crystal, case, functional, remark, initial-state contribution to the mean oxygen 1s binding-energy shift from the same atoms in the absence of the defect [eV]
non-crystalline InGaZnO4, "11 O atoms (those within 4 Å of the defect) at interstitial H (charge -1; as H on metal; nearest metals Ga at 1.6 Å, Zn at 2.9 Å, Ga at 3.2 Å, In at 3.2 Å and Ga at 3.3 Å)", r2SCAN, "not checked against measurements; a learned potential made the glass; usually not the lowest form at this charge; without the cell's charged background, about 0.2 eV higher per unit of positive charge", -0.11